Calculations on an O atom (neighbours Ga at 1.86 Å (which has 5 O), In at 2.07 Å (4 O), In at 2.16 Å (5 O); 2.78 Å from the defect) at an O vacancy (charge 0; the missing O was bonded to 3 In and 1 Ga; nearest metals Ga at 1.6 Å, In at 2.1 Å, In at 2.3 Å, In at 2.6 Å and In at 3.2 Å) in amorphous indium-gallium oxide (1:1 In:Ga) (1 eV broadening, energy scale calibrated to ZnO's measured peak) with LAK with a full core hole on r2SCAN geometries (remark: not checked against measurements; a learned potential made the glass) yield a σ_peak (O K-edge absorption, 1st of 2 peaks) of 0.87 Mb and a maximum cross-section σ_max of O K-edge absorption peak 2 of 2 of 0.83 Mb.

Calculations on an O atom (neighbours Zn at 1.86 Å (which has 4 O), In at 2.08 Å (6 O), In at 2.14 Å (4 O); 2.7 Å from the defect) at an O vacancy (charge 0; the missing O was bonded to 2 In, 1 Ga and 1 Zn; nearest metals In at 1.4 Å, Ga at 1.7 Å, In at 2.5 Å, Zn at 2.6 Å and In at 3.5 Å) in amorphous InGaZnO_x (In/Ga/Zn molar ratio 10/1/1) (1 eV broadening, energy scale calibrated to ZnO's measured peak) with r2SCAN with a full core hole (remark: not checked against measurements; a learned potential made the glass) yield a σ_peak (O K-edge absorption, 1st of 3 peaks) of 0.93 Mb, a maximum cross-section σ_max of O K-edge absorption peak 2 of 3 of 0.85 Mb and an O K-edge NEXAFS cross section at the 3rd of 3 maxima of 0.62 Mb.

With LAK with a full core hole on r2SCAN geometries, we obtain for an O atom (neighbours In at 2.07 Å (which has 5 O), In at 2.10 Å (6 O), In at 2.20 Å (6 O)) in amorphous indium-zinc oxide (5:1 In:Zn) (defect-free, quenched sample 2, rearranged to a lower form, 1 eV broadening, energy scale calibrated to ZnO's measured peak) (remark: not checked against measurements; a learned potential made the glass) a σ_peak (O K-edge absorption, 1st of 4 peaks) of 0.86 Mb, a maximum cross-section σ_max of O K-edge absorption peak 2 of 4 of 0.74 Mb, an O K-edge NEXAFS cross section at the 3rd of 4 maxima of 0.77 Mb and a σ_abs at the 4th of 4 O K-edge maxima of 0.43 Mb.

Calculations on an O atom (neighbours Ga at 1.84 Å (which has 4 O), In at 2.10 Å (6 O), In at 2.17 Å (5 O)) in amorphous indium-gallium oxide (1:5 In:Ga) (defect-free, quenched sample 5, 1 eV broadening, energy scale calibrated to ZnO's measured peak) with r2SCAN with half a core hole (remark: not checked against measurements; a learned potential made the glass) yield a σ_peak (O K-edge absorption, 1st of 4 peaks) of 0.77 Mb, a maximum cross-section σ_max of O K-edge absorption peak 2 of 4 of 0.86 Mb, an O K-edge NEXAFS cross section at the 3rd of 4 maxima of 1.17 Mb and a σ_abs at the 4th of 4 O K-edge maxima of 0.51 Mb.

With r2SCAN with half a core hole, we obtain for an O atom (neighbours Ga at 2.07 Å (which has 5 O), In at 2.13 Å (6 O), In at 2.16 Å (6 O), In at 2.27 Å (6 O)) in amorphous InGaZnO_x (In/Ga/Zn molar ratio 3/2/1) (defect-free, quenched sample 7, 1 eV broadening, energy scale calibrated to ZnO's measured peak) (remark: not checked against measurements; a learned potential made the glass) a σ_peak (O K-edge absorption, 1st of 2 peaks) of 0.92 Mb and a maximum cross-section σ_max of O K-edge absorption peak 2 of 2 of 1.05 Mb.

Calculations on an O atom (neighbours Ga at 1.81 Å (which has 4 O), Zn at 1.84 Å (4 O), Zn at 1.95 Å (4 O)) in amorphous gallium-zinc oxide (2:1 Ga:Zn) (defect-free, quenched sample 5, 1 eV broadening, energy scale calibrated to ZnO's measured peak) with r2SCAN with a full core hole (remark: not checked against measurements; a learned potential made the glass) yield a σ_peak (O K-edge absorption, 1st of 3 peaks) of 1.23 Mb, a maximum cross-section σ_max of O K-edge absorption peak 2 of 3 of 0.47 Mb and an O K-edge NEXAFS cross section at the 3rd of 3 maxima of 0.44 Mb.

With r2SCAN with a full core hole, we obtain for an O atom (neighbours In at 2.09 Å (which has 5 O), In at 2.11 Å (6 O), In at 2.18 Å (5 O)) in amorphous InGaZnO_x (In/Ga/Zn molar ratio 1/1/2) (defect-free, quenched sample 7, rearranged to a lower form, 1 eV broadening, energy scale calibrated to ZnO's measured peak) (remark: not checked against measurements; a learned potential made the glass) a σ_peak (O K-edge absorption, 1st of 4 peaks) of 1.13 Mb, a maximum cross-section σ_max of O K-edge absorption peak 2 of 4 of 0.78 Mb, an O K-edge NEXAFS cross section at the 3rd of 4 maxima of 0.54 Mb and a σ_abs at the 4th of 4 O K-edge maxima of 0.54 Mb.

Calculations on an O atom (neighbours Zn at 1.99 Å (which has 4 O), In at 2.09 Å (6 O), In at 2.11 Å (4 O), In at 2.22 Å (6 O); 3.51 Å from the defect) at an O vacancy (charge 0; the missing O was bonded to 3 In; nearest metals In at 1.7 Å, In at 2.1 Å, In at 3.4 Å, In at 3.6 Å and In at 3.8 Å) in amorphous indium-zinc oxide (2:1 In:Zn) (1 eV broadening, energy scale calibrated to ZnO's measured peak) with r2SCAN with a full core hole (remark: not checked against measurements; a learned potential made the glass; it may ionize in a larger cell) yield a σ_peak (O K-edge absorption, 1st of 4 peaks) of 0.97 Mb, a maximum cross-section σ_max of O K-edge absorption peak 2 of 4 of 0.78 Mb, an O K-edge NEXAFS cross section at the 3rd of 4 maxima of 0.49 Mb and a σ_abs at the 4th of 4 O K-edge maxima of 0.38 Mb.